Relaxed structures from a DFT study of these cases:
- an N dangling bond (backed by three Ga) with added F near the interface of SiO2 on the polar faces of GaN
- an N dangling bond (backed by three Ga) near the interface of SiO2 on the polar faces of GaN

They can include metastable forms and reference structures, such as a clean host or a free molecule. Learned potentials proposed many of the starting structures, and made any amorphous part.

A periodic cell (FGa79H5N75O73Si33, charge +2), relaxed in r2SCAN:
266
Lattice="11.4786 0 0 -0.4415 11.4701 0 0.483 -0.349 25.1699" pbc="T T T"
N 2.311 8.829 0.429
N 8.455 7.215 0.518
N 4.57 11.107 0.618
N 9.382 4.196 0.7
N 6.247 4.883 0.747
N 3.231 5.73 0.731
N 0.12 6.484 0.708
N 5.408 8.009 0.694
N 1.884 0.458 0.835
N 1.012 3.463 0.846
N 7.721 10.362 0.824
N 10.314 1.189 0.877
N 7.193 1.932 0.89
N 10.699 9.505 0.931
N 4.106 2.719 0.963
Ga 4.07 9.337 1.226
Ga 8.008 5.438 1.264
Ga 1.88 7.057 1.264
Ga 10.225 7.652 1.327
Ga 7.198 8.557 1.318
Ga 1.064 10.086 1.29
Ga 6.749 0.117 1.361
Ga 3.708 0.883 1.354
Ga 8.977 2.438 1.416
Ga 2.761 3.994 1.439
Ga 11.13 4.735 1.352
Ga 5 6.205 1.38
Ga 0.56 1.697 1.483
Ga 5.875 3.188 1.518
Ga 9.426 10.914 1.477
N 4.086 9.309 3.228
N 6.748 0.114 3.333
N 3.671 0.883 3.335
N 11.148 4.714 3.319
N 8.055 5.488 3.261
N 4.986 6.25 3.323
N 1.894 7.036 3.256
N 10.244 7.746 3.295
N 7.188 8.531 3.279
N 1.013 10.059 3.265
N 0.579 1.669 3.411
N 8.952 2.43 3.377
N 5.864 3.183 3.436
N 2.765 3.97 3.375
N 9.418 10.837 3.404
Ga 0.127 6.502 3.925
Ga 5.412 8.044 3.926
Ga 2.342 8.806 3.93
Ga 10.739 9.528 3.949
Ga 1.905 0.365 3.96
Ga 10.287 1.163 4.018
Ga 7.19 1.89 3.999
Ga 4.081 2.669 4.003
Ga 0.999 3.462 3.994
Ga 9.375 4.231 3.958
Ga 6.313 4.986 3.983
Ga 3.216 5.762 3.951
Ga 8.49 7.248 3.957
Ga 7.631 10.309 3.965
Ga 4.542 11.072 3.955
N 1.891 0.37 5.918
N 7.173 1.905 5.94
N 0.996 3.451 5.932
N 9.371 4.236 5.915
N 6.303 4.992 5.933
N 3.228 5.754 5.904
N 0.129 6.509 5.896
N 8.498 7.266 5.917
N 5.423 8.041 5.901
N 2.345 8.82 5.897
N 10.745 9.548 5.903
N 7.634 10.314 5.923
N 4.544 11.081 5.923
N 10.285 1.153 5.966
N 4.075 2.683 5.956
Ga 8.937 2.442 6.538
Ga 11.146 4.719 6.538
Ga 1.907 7.032 6.511
Ga 10.267 7.782 6.541
Ga 9.41 10.811 6.549
Ga 6.753 0.12 6.569
Ga 3.648 0.882 6.557
Ga 0.592 1.661 6.569
Ga 5.857 3.205 6.557
Ga 2.75 3.984 6.559
Ga 8.051 5.497 6.6
Ga 4.984 6.265 6.577
Ga 7.183 8.542 6.578
Ga 4.109 9.305 6.574
Ga 1.011 10.074 6.582
N 1.932 7.035 8.446
N 6.765 0.124 8.526
N 3.642 0.887 8.51
N 0.607 1.656 8.526
N 8.921 2.441 8.466
N 5.844 3.213 8.504
N 2.716 3.998 8.508
N 11.143 4.702 8.486
N 4.989 6.259 8.546
N 10.264 7.786 8.498
N 7.197 8.545 8.542
N 4.128 9.303 8.55
N 9.435 10.797 8.497
N 8.033 5.495 8.562
N 1.016 10.08 8.56
Ga 10.27 1.158 9.024
Ga 0.16 6.508 9.003
Ga 7.167 1.931 9.138
Ga 4.055 2.708 9.067
Ga 9.373 4.203 9.14
Ga 4.547 11.118 9.136
Ga 1.909 0.386 9.243
Ga 0.976 3.439 9.2
Ga 6.267 4.966 9.247
Ga 3.217 5.757 9.178
Ga 8.513 7.271 9.207
Ga 5.461 8.017 9.219
Ga 2.34 8.79 9.151
Ga 10.747 9.532 9.22
Ga 7.676 10.328 9.177
N 10.231 1.176 10.897
N 0.23 6.517 10.872
N 3.985 2.752 10.951
N 7.126 1.946 11.082
N 9.362 4.196 11.075
N 3.228 5.757 11.118
N 2.379 8.794 11.103
N 7.743 10.355 11.121
N 4.535 11.144 11.115
N 0.897 3.42 11.23
N 8.513 7.26 11.178
N 5.486 8.043 11.233
N 1.93 0.403 11.292
N 6.219 4.942 11.253
N 10.79 9.479 11.256
Ga 4.136 9.339 11.512
Ga 11.104 4.839 11.625
Ga 6.801 0.153 11.714
Ga 0.424 1.555 11.74
Ga 8.92 2.406 11.68
Ga 5.723 3.109 11.742
Ga 10.346 7.592 11.693
Ga 9.534 10.902 11.695
Ga 3.751 1.04 11.762
Ga 2.72 3.984 11.788
Ga 8.017 5.444 11.778
Ga 1.896 7.005 11.768
Ga 7.273 8.608 11.901
Ga 1.09 10.036 11.932
Ga 4.932 6.263 11.969
O 10.639 6.056 13.057
O 10.976 0.339 13.187
O 4.891 2.035 13.201
H 2.738 3.939 13.321
H 1.68 6.921 13.292
O 8.931 1.971 13.434
O 6.207 11.272 13.444
O 8.194 5.302 13.559
O 7.413 8.914 13.689
O 1.457 9.763 13.669
O 4.831 6.359 13.783
Si 9.829 0.923 14.266
Si 9.613 5.578 14.254
Si 7.086 10.334 14.415
O 8.518 11.097 14.728
Si 4.974 2.425 14.812
O 3.162 8.061 14.838
O 6.069 3.64 14.856
O 10.164 4.235 14.928
Si 2.394 9.489 14.94
O 3.566 10.626 14.933
Si 3.94 6.664 15.101
O 3.518 2.913 15.315
O 2.815 5.475 15.255
O 9.641 6.825 15.278
O 10.581 1.675 15.475
O 5.446 1.191 15.725
O 0.992 3.486 15.664
O 6.113 10.229 15.717
Si 10.902 3.204 15.932
Si 2.495 4.021 15.912
O 7.376 5.856 16.015
Si 4.746 11.073 15.966
Si 6.787 4.326 16.151
O 1.565 9.542 16.307
Si 8.528 6.955 16.437
O 4.77 6.785 16.52
O 8.204 8.535 16.637
O 7.917 3.308 16.685
O 10.523 9.873 16.838
O 5.624 4.453 17.279
O 10.359 3.376 17.461
O 2.632 4.164 17.489
Si 0.507 9.581 17.506
Si 9.042 9.659 17.477
O 4.222 10.807 17.467
O 8.134 10.987 17.655
Si 5.276 5.942 17.845
O 9.123 6.481 17.863
Si 8.827 3.217 18.037
O 0.523 8.154 18.29
O 0.932 10.777 18.531
O 6.608 6.444 18.666
O 8.59 1.83 18.807
Si 2.754 4.889 18.911
O 4.071 5.84 18.91
Si 4.89 -0.166 18.993
Si 8.026 0.327 18.966
O 9.389 9.204 18.999
O 6.433 0.287 19.102
O 8.352 4.371 19.079
Si 8.139 5.98 19.055
O 1.465 5.81 19.22
O 4.002 1.168 19.26
Si 0.991 7.311 19.595
O 2.921 3.664 19.929
O 4.053 10.062 19.983
Si 1.204 -0.136 20.051
O 1.634 1.415 20.24
O 2.265 8.076 20.233
Si 3.115 2.103 20.25
O 8.156 11.093 20.318
Si 9.435 10.111 20.352
O 8.598 6.622 20.457
O 10.711 11.09 20.486
O 11.232 7.152 20.651
Si 2.892 9.401 20.911
O 1.721 10.508 21.059
Si 9.767 7.376 21.288
O 9.459 8.957 21.471
O 3.92 2.186 21.654
O 5.373 0.058 22.312
O 3.313 8.97 22.434
Si 4.807 1.487 22.776
O 9.669 6.773 22.823
O 1.306 7.535 23.374
O 5.7 8.948 23.424
O 6.021 2.264 23.541
O 4.941 4.47 23.499
O 11.072 4.592 23.531
O 9.761 2.249 23.62
O 8.377 4.442 23.631
O 2.335 4.938 23.616
O 1.13 1.16 23.71
O 6.978 6.553 23.666
Si 2.356 8.67 23.73
O 9.788 10.758 23.688
O 4.271 6.885 23.799
O 8.268 8.649 23.819
Ga 5.527 10.681 23.791
O 7.693 -0.235 23.855
O 3.712 1.003 23.937
Ga 0.79 5.875 23.901
Si 8.536 7.072 23.931
O 1.694 10.16 23.878
Si 9.798 3.785 24.038
Ga 6.63 4.037 23.955
Ga 10.855 0.914 24.054
Si 3.776 5.354 24.103
Si 5.733 7.541 24.09
Si 2.317 0.248 24.235
Si 8.399 10.192 24.204
F 11.023 8.893 24.681
H 7.652 1.545 25.033
H 1.518 3.076 24.991
H 4.662 2.392 25.117

A periodic cell (FGa79H5N75O73Si33, charge -1, net moment 1 μB), relaxed in r2SCAN:
266
Lattice="11.4786 0 0 -0.4415 11.4701 0 0.483 -0.349 25.1699" pbc="T T T"
N 2.344 8.849 0.467
N 8.381 7.181 0.631
N 4.615 11.122 0.626
N 9.391 4.191 0.725
N 5.41 8.018 0.749
N 6.238 4.868 0.785
N 3.246 5.74 0.752
N 0.162 6.479 0.765
N 1.91 0.463 0.863
N 10.33 1.204 0.942
N 7.211 1.927 0.925
N 1.021 3.467 0.871
N 7.731 10.345 0.883
N 4.112 2.72 0.981
Ga 10.224 7.72 1.145
N 10.74 9.572 1.091
Ga 4.097 9.354 1.242
Ga 7.997 5.425 1.3
Ga 1.905 7.067 1.294
Ga 1.076 10.093 1.321
Ga 6.775 0.112 1.404
Ga 3.737 0.883 1.363
Ga 2.774 4.004 1.448
Ga 11.136 4.747 1.378
Ga 5.013 6.209 1.403
Ga 7.192 8.535 1.372
Ga 0.586 1.703 1.517
Ga 8.99 2.446 1.456
Ga 5.881 3.178 1.545
Ga 9.452 10.912 1.519
N 11.153 4.724 3.343
N 8.058 5.486 3.298
N 1.912 7.052 3.282
N 10.255 7.774 3.263
N 7.189 8.545 3.33
N 4.101 9.325 3.254
N 1.043 10.078 3.311
N 6.757 0.125 3.371
N 3.686 0.894 3.352
N 0.594 1.68 3.442
N 8.957 2.442 3.414
N 2.773 3.98 3.389
N 4.994 6.258 3.351
N 5.87 3.188 3.464
N 9.414 10.86 3.458
Ga 0.12 6.535 3.9
Ga 8.518 7.263 3.939
Ga 5.418 8.053 3.948
Ga 10.746 9.535 3.936
Ga 1.921 0.379 3.981
Ga 10.296 1.177 4.04
Ga 7.196 1.901 4.024
Ga 4.086 2.68 4.015
Ga 1.005 3.479 4.008
Ga 9.38 4.244 3.98
Ga 6.319 4.995 4.002
Ga 3.222 5.773 3.964
Ga 2.359 8.82 3.951
Ga 7.638 10.319 3.995
Ga 4.55 11.083 3.977
N 1.898 0.38 5.941
N 1 3.46 5.944
N 9.373 4.242 5.936
N 3.23 5.76 5.916
N 0.13 6.521 5.892
N 8.504 7.275 5.92
N 5.424 8.049 5.927
N 2.354 8.828 5.918
N 10.751 9.558 5.912
N 4.548 11.089 5.949
N 10.29 1.164 5.992
N 7.175 1.912 5.966
N 4.078 2.69 5.971
N 6.303 4.998 5.954
N 7.635 10.323 5.957
Ga 8.941 2.449 6.547
Ga 11.151 4.732 6.533
Ga 1.906 7.037 6.511
Ga 10.271 7.791 6.535
Ga 6.757 0.127 6.586
Ga 3.653 0.89 6.569
Ga 0.597 1.671 6.575
Ga 5.859 3.212 6.566
Ga 2.752 3.992 6.564
Ga 8.055 5.509 6.598
Ga 4.983 6.27 6.585
Ga 7.19 8.543 6.581
Ga 4.113 9.31 6.59
Ga 1.014 10.078 6.582
Ga 9.419 10.816 6.552
N 1.929 7.043 8.443
N 6.761 0.132 8.548
N 3.641 0.895 8.525
N 0.604 1.662 8.537
N 8.917 2.444 8.477
N 5.841 3.22 8.516
N 2.717 4.004 8.508
N 11.142 4.709 8.481
N 10.258 7.795 8.499
N 9.431 10.805 8.51
N 8.03 5.504 8.568
N 4.984 6.267 8.552
N 7.194 8.551 8.555
N 4.124 9.31 8.57
N 1.014 10.087 8.569
Ga 10.265 1.166 9.023
Ga 0.156 6.518 8.993
Ga 7.161 1.942 9.142
Ga 4.046 2.722 9.07
Ga 9.371 4.212 9.122
Ga 4.542 11.126 9.141
Ga 1.904 0.391 9.236
Ga 0.975 3.453 9.187
Ga 6.26 4.977 9.239
Ga 3.208 5.767 9.182
Ga 8.509 7.278 9.204
Ga 5.457 8.021 9.216
Ga 2.33 8.79 9.155
Ga 10.743 9.538 9.211
Ga 7.672 10.334 9.18
N 10.224 1.179 10.903
N 0.219 6.519 10.857
N 3.978 2.755 10.954
N 7.117 1.952 11.094
N 9.353 4.196 11.057
N 3.214 5.76 11.106
N 2.365 8.796 11.112
N 7.734 10.36 11.133
N 4.527 11.144 11.127
N 0.897 3.423 11.212
N 8.502 7.263 11.191
N 5.479 8.045 11.241
N 1.921 0.404 11.294
N 6.205 4.948 11.252
N 10.782 9.482 11.258
Ga 4.122 9.334 11.495
Ga 11.102 4.834 11.583
Ga 6.792 0.155 11.709
Ga 0.427 1.571 11.711
Ga 8.915 2.415 11.67
Ga 5.709 3.114 11.729
Ga 8.01 5.434 11.749
Ga 10.346 7.589 11.666
Ga 9.532 10.904 11.688
Ga 3.737 1.043 11.753
Ga 2.711 3.994 11.797
Ga 1.88 6.992 11.787
Ga 4.904 6.259 11.949
Ga 7.264 8.612 11.899
Ga 1.084 10.034 11.923
O 10.634 6.017 13.033
O 10.96 0.339 13.197
O 4.84 2.02 13.208
H 2.719 3.931 13.322
H 1.636 6.923 13.29
O 8.936 2.004 13.438
O 6.648 -0.14 13.456
O 8.188 5.219 13.531
O 7.369 8.937 13.699
O 1.412 9.816 13.684
O 4.767 6.344 13.773
Si 9.595 5.57 14.207
Si 9.818 0.936 14.257
Si 7.065 10.366 14.412
O 8.501 11.117 14.74
Si 4.936 2.433 14.799
O 6.043 3.642 14.793
O 3.134 8.099 14.807
Si 2.373 9.522 14.927
O 3.548 10.659 14.924
O 10.149 4.293 14.995
Si 3.874 6.687 15.074
O 9.555 6.894 15.14
O 3.502 2.941 15.347
O 2.76 5.503 15.307
O 10.554 1.693 15.48
O 5.419 1.221 15.742
O 0.969 3.482 15.687
O 6.093 10.262 15.722
Si 10.876 3.217 15.947
Si 2.466 4.039 15.937
O 7.279 5.931 15.893
Si 4.722 11.099 15.964
Si 6.74 4.385 16.061
Si 8.463 6.998 16.313
O 1.584 9.569 16.323
O 4.701 6.851 16.49
O 7.887 3.408 16.639
O 8.199 8.575 16.618
O 10.545 9.874 16.812
O 5.56 4.493 17.178
O 10.319 3.368 17.476
O 2.575 4.144 17.523
Si 0.519 9.586 17.514
Si 9.061 9.688 17.45
O 4.185 10.819 17.46
O 8.161 11.023 17.627
O 9.08 6.416 17.684
Si 5.211 5.973 17.771
Si 8.768 3.261 18.004
O 0.544 8.152 18.287
O 6.561 6.482 18.531
O 0.918 10.783 18.552
O 8.484 1.872 18.756
Si 8.014 0.34 18.935
Si 2.74 4.882 18.935
O 4.048 5.844 18.877
Si 8.086 6.02 18.909
Si 4.872 -0.184 18.994
O 9.425 9.26 18.973
O 6.428 0.224 19.075
O 8.299 4.415 19.05
O 4.021 1.171 19.274
O 1.459 5.81 19.264
Si 0.962 7.314 19.622
O 2.961 3.668 19.958
O 4.022 10.041 19.967
Si 1.215 -0.119 20.076
O 8.516 6.828 20.195
O 1.662 1.429 20.251
Si 3.155 2.104 20.293
O 2.219 8.085 20.286
Si 9.446 10.142 20.346
O 8.178 11.139 20.284
O 10.718 11.126 20.508
O 11.154 7.153 20.604
Si 2.887 9.403 20.954
O 1.725 10.526 21.08
Si 9.654 7.381 21.194
O 9.449 8.981 21.45
O 3.972 2.162 21.68
O 5.427 0.04 22.322
O 9.302 6.576 22.531
O 3.348 9.008 22.457
Si 4.864 1.455 22.818
O 1.408 7.536 23.391
O 4.92 4.462 23.514
O 5.74 8.943 23.478
O 6.042 2.235 23.61
O 9.897 2.228 23.616
O 8.353 4.289 23.649
O 11.016 4.683 23.568
O 2.328 4.979 23.648
O 1.163 1.143 23.731
O 7.84 -0.244 23.837
O 7.063 6.547 23.789
O 4.326 6.9 23.833
O 8.291 8.649 23.823
Si 2.417 8.678 23.777
Ga 5.654 10.691 23.782
O 1.69 10.143 23.913
O 9.967 10.621 23.918
O 3.739 0.97 23.95
Ga 6.602 4.026 23.995
Ga 0.774 5.934 23.967
Si 8.716 7.101 23.962
Ga 10.904 0.866 24.139
Si 9.81 3.761 24.061
Si 3.785 5.379 24.117
Si 5.813 7.527 24.137
F 10.5 7.555 24.249
Si 2.346 0.231 24.267
Si 8.484 10.152 24.282
H 1.525 3.082 25.016
H 7.659 1.552 25.068
H 4.691 2.398 25.136

A periodic cell (FGa79H5N75O73Si33), relaxed in r2SCAN:
266
Lattice="11.4786 0 0 -0.4415 11.4701 0 0.483 -0.349 25.1699" pbc="T T T"
N 2.341 8.841 0.467
N 8.38 7.167 0.612
N 4.622 11.113 0.623
N 9.394 4.18 0.723
N 3.25 5.729 0.74
N 0.167 6.465 0.748
N 5.411 8.011 0.737
N 6.241 4.861 0.776
N 1.909 0.446 0.866
N 7.215 1.919 0.922
N 1.023 3.457 0.867
N 7.739 10.336 0.89
N 10.333 1.186 0.951
N 4.111 2.709 0.969
Ga 10.228 7.712 1.061
N 10.734 9.547 1.146
Ga 4.099 9.348 1.239
Ga 8 5.414 1.296
Ga 1.911 7.058 1.283
Ga 1.067 10.077 1.322
Ga 6.778 0.107 1.409
Ga 3.74 0.873 1.358
Ga 2.777 3.995 1.442
Ga 11.138 4.737 1.373
Ga 5.015 6.203 1.397
Ga 7.191 8.526 1.365
Ga 0.591 1.695 1.517
Ga 8.992 2.437 1.458
Ga 5.881 3.17 1.537
Ga 9.457 10.894 1.537
N 4.104 9.325 3.248
N 3.689 0.895 3.346
N 11.156 4.729 3.336
N 8.064 5.491 3.29
N 4.998 6.258 3.342
N 1.92 7.051 3.271
N 10.27 7.793 3.274
N 7.189 8.546 3.322
N 1.046 10.08 3.324
N 6.758 0.126 3.37
N 0.595 1.683 3.441
N 8.96 2.446 3.413
N 2.777 3.979 3.38
N 5.874 3.19 3.455
N 9.415 10.866 3.478
Ga 0.139 6.531 3.892
Ga 8.512 7.268 3.931
Ga 5.418 8.052 3.947
Ga 2.37 8.814 3.949
Ga 1.927 0.389 3.984
Ga 10.297 1.189 4.049
Ga 7.198 1.904 4.026
Ga 4.091 2.681 4.013
Ga 1.011 3.482 4.006
Ga 9.383 4.248 3.979
Ga 6.321 4.995 3.999
Ga 3.23 5.769 3.961
Ga 10.753 9.549 3.956
Ga 7.631 10.32 4.002
Ga 4.551 11.085 3.979
N 1.899 0.386 5.94
N 1.001 3.466 5.939
N 9.374 4.248 5.932
N 6.304 5.004 5.947
N 3.23 5.765 5.91
N 0.13 6.529 5.882
N 8.51 7.283 5.91
N 5.425 8.053 5.921
N 2.353 8.834 5.913
N 10.752 9.567 5.922
N 4.548 11.094 5.945
N 10.29 1.171 5.995
N 7.176 1.918 5.963
N 4.079 2.696 5.966
N 7.636 10.329 5.957
Ga 11.151 4.735 6.532
Ga 1.909 7.042 6.509
Ga 10.272 7.797 6.541
Ga 6.755 0.134 6.59
Ga 3.656 0.897 6.572
Ga 0.598 1.678 6.581
Ga 8.939 2.456 6.551
Ga 5.859 3.218 6.567
Ga 2.753 3.997 6.565
Ga 8.055 5.513 6.597
Ga 4.985 6.274 6.585
Ga 7.19 8.548 6.584
Ga 4.116 9.316 6.591
Ga 1.018 10.086 6.592
Ga 9.417 10.824 6.563
N 1.926 7.051 8.44
N 6.761 0.138 8.547
N 3.64 0.902 8.523
N 0.604 1.669 8.537
N 8.916 2.451 8.477
N 5.841 3.226 8.514
N 2.716 4.011 8.506
N 11.142 4.717 8.477
N 4.984 6.274 8.549
N 10.258 7.801 8.498
N 9.431 10.812 8.514
N 8.029 5.512 8.562
N 7.195 8.557 8.551
N 4.123 9.316 8.566
N 1.014 10.094 8.571
Ga 10.265 1.174 9.029
Ga 0.155 6.524 8.997
Ga 7.16 1.949 9.146
Ga 4.047 2.729 9.073
Ga 9.371 4.22 9.124
Ga 4.541 11.132 9.146
Ga 1.905 0.4 9.246
Ga 0.975 3.459 9.192
Ga 6.259 4.983 9.242
Ga 3.209 5.772 9.181
Ga 8.508 7.285 9.209
Ga 5.456 8.028 9.22
Ga 2.332 8.798 9.159
Ga 10.743 9.545 9.221
Ga 7.671 10.341 9.185
N 10.223 1.186 10.905
N 0.218 6.527 10.859
N 3.976 2.763 10.954
N 7.115 1.959 11.095
N 9.352 4.204 11.056
N 3.21 5.769 11.105
N 2.365 8.803 11.113
N 7.733 10.367 11.134
N 4.526 11.152 11.127
N 0.894 3.43 11.214
N 6.203 4.955 11.25
N 8.501 7.27 11.189
N 5.477 8.052 11.238
N 1.92 0.412 11.296
N 10.78 9.489 11.26
Ga 4.122 9.343 11.504
Ga 11.099 4.841 11.59
Ga 6.791 0.162 11.714
Ga 0.422 1.574 11.724
Ga 8.913 2.422 11.674
Ga 5.708 3.12 11.736
Ga 10.343 7.595 11.677
Ga 9.53 10.912 11.694
Ga 3.738 1.051 11.762
Ga 2.709 4 11.796
Ga 8.008 5.442 11.752
Ga 1.88 7.002 11.786
Ga 7.262 8.618 11.903
Ga 1.082 10.042 11.93
Ga 4.905 6.266 11.952
O 10.629 6.029 13.034
O 10.963 0.351 13.196
O 4.838 2.024 13.207
H 2.719 3.942 13.321
H 1.629 6.932 13.29
O 8.932 2.006 13.438
O 6.643 -0.144 13.457
O 8.187 5.225 13.53
O 7.37 8.938 13.699
O 1.41 9.819 13.686
O 4.766 6.348 13.771
Si 9.592 5.575 14.212
Si 9.816 0.942 14.26
Si 7.065 10.367 14.415
O 8.503 11.118 14.733
Si 4.934 2.435 14.803
O 6.041 3.641 14.794
O 3.125 8.095 14.802
Si 2.371 9.521 14.93
O 3.55 10.653 14.924
O 10.151 4.293 14.987
Si 3.873 6.687 15.075
O 9.555 6.895 15.147
O 3.498 2.942 15.344
O 2.76 5.501 15.302
O 10.551 1.698 15.483
O 5.416 1.219 15.741
O 0.967 3.484 15.687
O 6.096 10.264 15.725
Si 10.875 3.221 15.949
Si 2.465 4.04 15.939
O 7.282 5.926 15.896
Si 4.721 11.097 15.966
Si 6.739 4.382 16.065
Si 8.462 6.997 16.321
O 1.583 9.57 16.326
O 4.7 6.851 16.49
O 7.884 3.403 16.642
O 8.194 8.573 16.624
O 10.541 9.867 16.817
O 5.557 4.493 17.179
O 10.318 3.375 17.476
O 2.574 4.148 17.525
Si 0.517 9.583 17.516
Si 9.058 9.683 17.456
O 4.184 10.818 17.462
O 8.16 11.019 17.633
O 9.08 6.418 17.693
Si 5.211 5.974 17.772
Si 8.768 3.26 18.006
O 0.549 8.15 18.29
O 6.56 6.482 18.535
O 0.91 10.777 18.558
O 8.491 1.87 18.76
Si 8.013 0.34 18.937
Si 2.742 4.884 18.937
O 4.048 5.848 18.879
Si 8.084 6.016 18.913
Si 4.872 -0.18 18.993
O 9.425 9.255 18.98
O 6.426 0.231 19.08
O 8.296 4.412 19.054
O 4.016 1.172 19.277
O 1.462 5.811 19.278
Si 0.965 7.315 19.626
O 2.965 3.67 19.963
O 4.023 10.051 19.978
Si 1.205 -0.117 20.077
O 1.647 1.435 20.242
O 8.513 6.817 20.207
Si 3.14 2.103 20.285
O 2.215 8.092 20.301
Si 9.44 10.139 20.349
O 8.173 11.137 20.289
O 10.714 11.119 20.524
O 11.157 7.157 20.613
Si 2.881 9.415 20.955
O 1.725 10.542 21.089
Si 9.655 7.382 21.191
O 9.438 8.978 21.459
O 3.939 2.141 21.689
O 5.475 0.052 22.314
O 9.318 6.571 22.538
O 3.339 9.033 22.471
Si 4.848 1.444 22.809
O 1.422 7.506 23.387
O 4.936 4.469 23.49
O 5.729 8.938 23.468
O 6.011 2.241 23.612
O 9.889 2.204 23.634
O 8.362 4.277 23.637
O 11.022 4.66 23.564
O 2.34 4.942 23.638
O 1.167 1.138 23.743
O 7.852 -0.255 23.837
O 7.051 6.532 23.773
O 4.319 6.893 23.823
O 8.269 8.638 23.828
Si 2.405 8.671 23.776
Ga 5.662 10.685 23.786
O 3.747 0.901 23.939
Ga 0.793 5.899 23.942
Si 8.694 7.089 23.948
O 1.64 10.115 23.928
O 9.982 10.594 23.936
Ga 6.612 4.036 23.986
Ga 10.909 0.846 24.141
Si 9.813 3.743 24.061
Si 3.79 5.367 24.106
Si 5.806 7.522 24.126
F 10.508 7.594 24.24
Si 2.336 0.202 24.267
Si 8.489 10.136 24.29
H 1.525 3.066 25.012
H 7.673 1.542 25.065
H 4.699 2.388 25.124
